| compound | symmetry | system | functional | calculated VBM–CBM gap [eV] | observed |
|---|---|---|---|---|---|
| rock-salt AgCl | Fm-3m | started as rocksalt | HSE06@PBE | 2.4 | band gap = 3.33 eV |